DFT results

Crystal	System	Functional	Remark	Result
reduced-density amorphous InGaZnO4 (ρ = 5.53 g cm⁻³)	In atom (bonded to 5 O; 3.63 Å from the defect) at interstitial H (charge +1; as a hydroxyl; nearest metals Zn at 2.5 Å, In at 2.6 Å, In at 2.6 Å, In at 2.7 Å and Ga at 2.9 Å)	LAK on r2SCAN geometries	such values missed their lab check, which had only other elements; a learned potential made the glass	quadrupole coupling C_Q of ¹¹⁵In -116 MHz
initially bare MgO(100), after adsorbing 2.8 HBr per nm²	removal of one surface atom as MgBr2(g), 1.41 nm² cell	HSE06//r2SCAN+rVV10	not checked against measurements; a rebuilt layer, which a real surface needn't reach; an upper bound	removal energy (at the easiest site found, with any ligands taken from the surface) 2.69 eV
amorphous SiO2 with 4.1 OH/nm²	reaction [C2H3O2]* + Hf(NO3)4 → NO3* + [C2H3O2]Hf(NO3)3 at a full inhibitor layer of acetic acid (bound by AcOH + OH* → C2H3O2* + H2O; 3.4 per nm²), less one molecule per cell,, at a gas pressure of 10 Pa, in a 1.45 nm² simulation cell	transition-state theory on optB88-vdW//r2SCAN+rVV10	not checked against measurements; one patch of a glass that a learned potential made; the slab has a lower form; with estimated vibrations	log10 of the rate constant of the reaction from the adsorbed state in s⁻¹ (250 °C) -6.1
hydroxylated m-ZrO2(-111) surface (4.5 bridging OH/nm²)	H2O adsorbed on a full inhibitor layer of bis(dimethylamino)dimethylsilane (bound by SiMe2(NMe2)2 + H* → SiC4H12N* + C2H7N; 2.3 per nm²), in-plane cell area 1.33 nm²	HSE06-D3(BJ)//r2SCAN+rVV10	r2SCAN+rVV10 missed its lab check on layers' densities and losses	molecular adsorption energy (negative if bound) -0.94 eV
amorphous 1:3:6 indium-gallium-zinc oxide	Ga atom (with a share of the trapped electrons; neighbours O at 1.87, 1.91 and 1.96 Å; nearest metal In at 2.73 Å; 4.15 Å from the defect) at interstitial H (charge -1; as a hydroxyl; nearest metals Ga at 2.4 Å, Zn at 2.6 Å, In at 2.7 Å, In at 2.7 Å and Zn at 3.0 Å)	LAK ΔSCF on r2SCAN geometries	not checked against measurements; a learned potential made the glass; metals trap two of the electrons, and in HSE06 such forms are almost never as stable as charge +1; without the cell's charged background, about 0.2 eV higher per unit of positive charge	core-level Ga 2p binding-energy shift (relative to its element's mean in the defect-free film) -0.31 eV
reaction Ru(dmpd)* + O* → Ru(CH3C(CH2)CC(CH2)CH3)* + OH* on Ru(10-11)	dmpd: 2,4-dimethylpentadienyl	rev-vdW-DF2	-	C-H distance in the transition state (breaking bond) 1.37 Å; H-O distance in the transition state (forming bond) 1.33 Å; magnitude of the transition state's imaginary frequency (rigid slab) 1452 cm-1; net Bader charge on the adsorbate in the transition state -1.04 e; zero-point correction to the forward barrier -0.19 eV
amorphous Ga-Zn oxide (Ga:Zn = 1:5)	Zn atom (bonded to 4 O; 3.31 Å from the defect) at interstitial H (charge -1; as H on metal; nearest metals Zn at 1.6 Å, Zn at 2.7 Å, Zn at 2.8 Å, Zn at 3.0 Å and Zn at 3.2 Å)	HSE06 on r2SCAN geometries	such values missed their lab check; a learned potential made the glass; usually not the lowest form at this charge; includes a lasting rearrangement of the glass	quadrupole coupling C_Q of ⁶⁷Zn -22.2 MHz
amorphous oxide of In and Zn in the atomic ratio 1:3	In atom (neighbours O at 2.13, 2.17, 2.18, 2.19 and 2.24 Å; nearest metal Zn at 3.06 Å; 4.44 Å from the defect) at an O vacancy (charge +1; the missing O was bonded to 1 In and 3 Zn; nearest metals In at 1.9 Å, Zn at 2.0 Å, Zn at 2.1 Å, Zn at 2.3 Å and Zn at 3.4 Å)	r²SCAN	not checked against measurements; a learned potential made the glass; it may ionize in a larger cell; this method's Ga and In couplings were 30 to 70% too small in two measured radicals; the isotropic part lacks core polarization; this form is never the stable one in HSE06	isotropic ¹¹⁵In hyperfine coupling 76.3 MHz; principal ¹¹⁵In hyperfine value (smallest in size) 75.1 MHz; principal ¹¹⁵In hyperfine value (middle in size) 75.7 MHz; principal ¹¹⁵In hyperfine value (largest in size) 78.3 MHz
rearrangement of adsorbed Ta(NH2)Cl3 to adsorbed Ta(HCl)(NH)Cl2 on the N-terminated (10-11) surface of ε-TaN	-	r2SCAN+rVV10//rev-vdW-DF2	the same calculation in rev-vdW-DF2 missed its lab check	activation barrier from the adsorbed reactant 1.92 eV
aqueous [Co(H2PO4)(H2O)5]²⁺	octahedral, singlet, ligand bound by 1 phosphoryl O, protonated at phosphoryl O ×2; ligand, in any protonation state: phosphate	ωB97M-V/SMD//B3LYP-D4 with no outer waters	-	HOMO energy -11.403 eV; LUMO energy (may be a diffuse state) -1.249 eV; continuum solvation energy -971.3 kJ/mol; dipole moment (about the center of mass) 15.45 D
gaseous TiCl2(OSiH3)	name: dichloro(siloxo)titanium	ωB97M-V//ωB97X-D3(BJ)	not checked against measurements	adiabatic electron affinity 1.75 eV
the gas-phase dissociation NiCl(NH2)⁺ → NiCl⁺ + NH2	-	ωB97M-V//ωB97X-D3(BJ)	not checked against measurements; a ground state's spin is unsure; spin-contaminated	dissociation energy at 0 K 2.76 eV
the reaction Al(acac)(CH3)* → Al(CH3)* + acac* on Al-terminated RuAl(100)	acac: acetylacetonate	harmonic transition-state theory on RPBE//rev-vdW-DF2	-	log10 of the forward rate constant in s⁻¹ (200 °C) -4.2; log10 of the forward rate constant in s⁻¹ (300 °C) -0.9; log10 of the forward rate constant in s⁻¹ (400 °C) 1.4; log10 of the backward rate constant in s⁻¹ (300 °C, per site at unit coverages) 13.1
perovskite-phase BaTiO3	(110) film clamped to the lattice of SrRuO3, space group Amm2, pseudocubic axes a ≤ b	LDA	the same calculation in r2SCAN+rVV10 missed its lab check; the cell is polar, so this may be a frozen ferroelectric's response; r2SCAN+rVV10 missed a lab check of how strain shifts anatase's soft mode	soft-mode frequency along a 173 cm-1; soft-mode frequency along b 173 cm-1; soft-mode frequency along c 156 cm-1; soft-mode share of the ionic permittivity along a 0.12; soft-mode share of the ionic permittivity along b 0.12; soft-mode share of the ionic permittivity along c 0.97
dimer-reconstructed Si(100)-(2×1) surface with each dimer atom capped by one Cl	etch step (*Si)2SiCl2 + HCl(g) → (*Si)SiCl3 + *SiH (HCl breaking the Si-Si back bond; once the site has reacted with 1 HCl), 1.18 nm² slab cell	transition-state theory on rev-vdW-DF2//r2SCAN+rVV10	r2SCAN+rVV10 missed its lab check on barriers; includes the strain of a crowded layer	log10 of the rate of crossing the barrier in s⁻¹ (from the gas at 1 Torr, per free site, 25 °C) -21.1; log10 of the rate of crossing the barrier in s⁻¹ (from the gas at 1 Torr, per free site, 250 °C) -11.0; log10 of the rate of crossing the barrier in s⁻¹ (from the gas at 1 Torr, per free site, 600 °C) -5.5; log10 of the rate constant of crossing the barrier in s⁻¹ (from the adsorbed state, 25 °C) -15.4; log10 of the rate constant of crossing the barrier in s⁻¹ (from the adsorbed state, 250 °C) -4.3
gaseous IrF	name: iridium monofluoride	binary-encounter-Bethe (BEB) theory on Hartree-Fock orbitals with an ωB97M-V threshold	not checked against measurements; its ionization threshold is unsure; Hartree-Fock's electronic state may differ from DFT's	total electron-impact ionization cross section at 70 eV 6.37 Å²; total electron-impact ionization cross section at 100 eV 6.40 Å²; total electron-impact ionization cross section at 200 eV 5.42 Å²; total electron-impact ionization cross section at 500 eV 3.39 Å²; total electron-impact ionization cross section at 1000 eV 2.11 Å²
adsorbed Al monomer on Cu(111) stretched biaxially by 1.5%	-	transition-state theory on RPBE with r2SCAN+rVV10's prefactor	not checked against measurements; only a scale, as the barrier is under 3 kT	rate per path of hopping in the easiest direction (25 °C) 4.9e+11 s⁻¹; rate per path of hopping in the easiest direction (100 °C) 6.9e+11 s⁻¹; rate per path of hopping in the easiest direction (250 °C) 1e+12 s⁻¹; rate per path of hopping in the easiest direction (400 °C) 1.2e+12 s⁻¹
Ta at the Mo(110)/TiN(111) coincidence interface with Ti-terminated TiN	1 solute per 0.98 nm², 14:13 surface unit cell match, twist angle 0.8°, TiN strain 0.2% and -2.7%	RPBE	not checked against measurements; an idealized interface, with no sites tried inside the TiN	segregation energy from a substitutional site in bulk Mo (negative if bound) (most stable site) 0.08 eV
gas-phase reaction Co(acac)2 → Co(acac)(CH3) + CH3C(O)CHCO	acac: acetylacetonate	optB88-vdW//PBE0-D3(BJ)	not checked against measurements	reaction enthalpy at 298 K 279.9 kJ/mol
perovskite SrTiO3 with 1 Ti replaced by Zr in a supercell of 4 formula units	film orientation: (001), in-plane lattice: clamped to LaNiO3, space group: P4, axes: pseudocubic with a ≤ b	PBEsol on r2SCAN+rVV10 geometries	not checked against measurements; for one orientation of the dopants	mean Born effective charge of Ti along a 6.97 e; mean Born effective charge of Ti along b 6.97 e; mean Born effective charge of Ti along c 5.40 e; mean Born effective charge of O along a -3.11 e; mean Born effective charge of O along b -3.11 e; mean Born effective charge of O along c -2.75 e
clean TiN(100)	bis(cyclopentadienyl)dihydridomolybdenum adsorbed on a full inhibitor layer of butanethiol (bound by BuSH → C4H9S* + ½ H2; 5.6 per nm²), less one molecule per cell,, at a gas pressure of 10 Pa, in a 1.78 nm² simulation cell	transition-state theory on r2SCAN+rVV10	not checked against measurements; the reference layer relaxed to a lower form; with estimated vibrations	log10 of the equilibrium fractional coverage by the intact molecule, ignoring reactions (250 °C) -9.1
amorphous oxide of In and Ga in the atomic ratio 1:5	O atom (bonded to 1 In and 2 Ga at 1.85 to 2.16 Å), defect-free, melt-quenched sample 2	r2SCAN with semicore states	such values missed their lab check; a learned potential made the glass	quadrupole coupling C_Q of ¹⁷O 5.67 MHz
[InF2(OH)(H2O)3] species in an aqueous medium	octahedral, S = 0	B3LYP-D4/C-PCM with no outer waters	-	O-H bond length of the most positive H 0.972 Å; zero-point energy 231.3 kJ/mol; coordination number of In 6
excess Cu atom dissolved in methylated organosilicate (SiCOH), one –CH3 per Si	+1 charge state, Fermi level at the middle of the gap, averaged over supercells using the most stable site in each	PBEsol on r2SCAN geometries	not checked against measurements; the glass is a bond-switching model	solution energy (against bulk Cu) 2.46 eV; solution energy (against a free Cu atom) -1.62 eV
hexagonal GaN (layered, basal planes fixed flat) with site occupancies of 4.17% Mg (cation) and 4.17% O (anion)	stress-free, Ga46Mg2N46O2 SQS supercell, one configuration	HSE06 on r2SCAN+rVV10 geometries	this method missed its lab check	computed band gap (counting any defect levels) 2.73 eV
(0001)-oriented β-Si3N4 with 6.0 NH2 and 6.0 NH surface species per nm²	band of the N-H stretch of hydrogen-bonded NH bonded to two Si (the higher in wavenumber of 2 such; one mode per cell) at the reacting site after the step N-H* + SiMe3Cl → N-SiMe2Cl* + CH4, 1.5 nm² per periodic cell	rev-vdW-DF2	such values missed their lab check in r2SCAN+rVV10; the product may have lower forms	harmonic wavenumber 3181 cm-1
bare NiSi(010), in the setting Pnma, whose b is the shortest axis	Si atom (bonded to 2 H and 2 N, and to 2 Ni of the surface) of intact adsorbed SiH2(NMe2)2, coverage 0.89 per nm²	r2SCAN on r2SCAN+rVV10 geometries	the thin slab distorts; the surface is metastable, as it has a lower form	Bader charge of Si (ground state) 2.41 e; Bader charge of Si (with the core hole, counting its charge) 1.51 e; adsorbate's gain of Bader electrons with the core hole (which overstates the charge transfer) 0.98
transition state of the gas-phase reaction HfCp2Cl2 + C6H5OH → Hf(OC6H5)Cp2Cl + HCl	singlet path; second reactant: a molecular model of a phenolic hydroxyl; surface modeled: an oxidised carbon mask, or a resist	ωB97X-D3(BJ)	-	magnitude of the imaginary frequency 79 cm-1; total Hirshfeld charge on the first reactant's atoms -0.04 e
MgO in the rock-salt structure with Be occupying 2 of the 16 Mg sites in the cell	one quasi-random cell, (001) film clamped to the lattice of VN, space group P1, pseudocubic axes a ≤ b	PBEsol	not checked against measurements; includes local shifts around the defects	mean polar displacement of Mg along a 0.017 Å; mean polar displacement of Mg along b 0.005 Å; mean polar displacement of Mg along c 0.038 Å; ionic polarization from formal charges 18.5 μC/cm²
the aqueous cleavage of the Ga-O bond of [Ga(OH)3-OSi(OH)3]⁻ (a cluster model of a silicate of Ga) by HF with H3O⁺	3 further explicit waters, etchant at 1 mol/L, its parts already together, a path on which the metal first binds the new group	B3LYP-D4/C-PCM	this method missed its lab check; the metal has fewer neighbors than in many solids, so may react far more easily than its film; the metal may hold too few waters; ωB97M-V's barriers on metals are below measured ones; forms with a further bridge, which can be much lower, were left out	Gibbs energy rise at 25 °C (between the two points that set ωB97M-V's barrier) 31.2 kJ/mol
Al0.25Ga0.75N/SiO2 heterostructure formed on the polar surfaces of Al0.25Ga0.75N	O atom (bonded to 1 Si at 1.59 Å and 1 Ga at 1.78 Å with an angle of 125°; 1.0 Å into the amorphous SiO2 from the interface at the metal face (0001) of Al0.25Ga0.75N) in a stack	HSE06 ΔSCF	atoms' shifts narrowly missed their lab check; one small model of the interface	core-level O 1s binding-energy shift (relative to the mean line inside the amorphous SiO2) -1.55 eV
C diffusion into the Co/Si-terminated CoSi(100) surface	starting at the energetically preferred surface site and ending at the preferred site in the first 2.15 Å below the surface, 1.3 C atoms/nm²	r2SCAN+rVV10 + harmonic transition-state theory on rescaled rev-vdW-DF2 geometries and vibrations	not checked against measurements; the slab may have a lower magnetic state	log10 of the rate constant in s⁻¹ (200 °C) 5.3; log10 of the rate constant in s⁻¹ (300 °C) 6.7; log10 of the rate constant in s⁻¹ (400 °C) 7.6